Computed values

[r2SCAN+rVV10 shifted to the HSE06 gap] K2HgBr2Cl2 (space group Pbam): refractive index n (λ → ∞) = 1.82, high-frequency relative permittivity = 3.31, index of refraction at 589 nm = 1.88, birefringence in the long-wavelength limit = 0.024, birefringence Δn at 589 nm = 0.032, Abbe number = 19
[r2SCAN shifted to the HSE06 gap] orthorhombic InLa3O6 (space group Cmc2_1): refractive index n (λ → ∞) = 1.99, high-frequency relative permittivity = 3.95, index of refraction at 589 nm = 2.03, birefringence in the long-wavelength limit = 0.051, birefringence Δn at 589 nm = 0.057, Abbe number = 33
[r2SCAN+rVV10 shifted to the HSE06 gap] orthorhombic LiSe3TlU (space group Cmcm): refractive index n (λ → ∞) = 2.55, high-frequency relative permittivity = 6.50, index of refraction at 589 nm = 2.79, birefringence in the long-wavelength limit = 0.165, birefringence Δn at 589 nm = 0.233, direct absorption onset at α = 1 μm⁻¹ = 2.27 eV
[r2SCAN shifted to the HSE06 gap] monoclinic BiO4V (space group C2/c): refractive index n (λ → ∞) = 2.15, high-frequency relative permittivity = 4.61, index of refraction at 589 nm = 2.22, birefringence in the long-wavelength limit = 0.181, birefringence Δn at 589 nm = 0.195, Abbe number = 23; vs observed: refractive index 2.51 (at 671 nm, greatest principal value)
[r2SCAN+rVV10 shifted to the HSE06 gap] triclinic C15H15NSe2 (space group P-1): refractive index n (λ → ∞) = 1.87, high-frequency relative permittivity = 3.51, index of refraction at 589 nm = 1.93, birefringence in the long-wavelength limit = 0.322, birefringence Δn at 589 nm = 0.364, Abbe number = 22
[r2SCAN shifted to the HSE06 gap] orthorhombic K3O4P (space group Pnma): refractive index n (λ → ∞) = 1.54, high-frequency relative permittivity = 2.36, index of refraction at 589 nm = 1.55, birefringence in the long-wavelength limit = 0.006, birefringence Δn at 589 nm = 0.006, Abbe number = 72; vs observed: refractive index 1.5
[r2SCAN shifted to the HSE06 gap + spin-orbit coupling] CsPaN2 (space group R-3m): refractive index n (λ → ∞) = 2.45, high-frequency relative permittivity = 5.98, index of refraction at 589 nm = 2.61, birefringence in the long-wavelength limit = 0.239, birefringence Δn at 589 nm = 0.285, direct absorption onset at α = 1 μm⁻¹ = 2.74 eV
[r2SCAN shifted to the HSE06 gap] orthorhombic O6PaPuRb (space group Imma): refractive index n (λ → ∞) = 2.03, high-frequency relative permittivity = 4.14, index of refraction at 589 nm = 2.14, birefringence in the long-wavelength limit = 0.088, birefringence Δn at 589 nm = 0.163, direct absorption onset at α = 1 μm⁻¹ = 2.49 eV
[r2SCAN shifted to the HSE06 gap] trigonal Ba3CeHf2O9 (space group P-3m1): refractive index n (λ → ∞) = 2.00, high-frequency relative permittivity = 4.00, index of refraction at 589 nm = 2.04, birefringence in the long-wavelength limit = 0.003, birefringence Δn at 589 nm = 0.003, Abbe number = 36
[r2SCAN+U shifted to the HSE06 gap] monoclinic NiO6RhY2 (space group C2/m): refractive index n (λ → ∞) = 2.61, high-frequency relative permittivity = 6.79, index of refraction at 589 nm = 2.40, birefringence in the long-wavelength limit = 0.392, birefringence Δn at 589 nm = 0.406, direct absorption onset at α = 1 μm⁻¹ = 1.60 eV
[r2SCAN+rVV10 shifted to the HSE06 gap] monoclinic Al2Ca3Sb4 (space group C2/c): refractive index n (λ → ∞) = 3.24, high-frequency relative permittivity = 10.5, index of refraction at 589 nm = 4.17, birefringence in the long-wavelength limit = 0.238, birefringence Δn at 589 nm = 0.390, direct absorption onset at α = 1 μm⁻¹ = 1.74 eV
[r2SCAN+rVV10 shifted to the HSE06 gap] cubic AmCl6Cs2Li (space group Fm-3m): refractive index n (λ → ∞) = 1.69, high-frequency relative permittivity = 2.85, index of refraction at 589 nm = 1.71, Abbe number = 31, direct absorption onset at α = 1 μm⁻¹ = 3.02 eV, calculated E_onset − E_g = 0.07 eV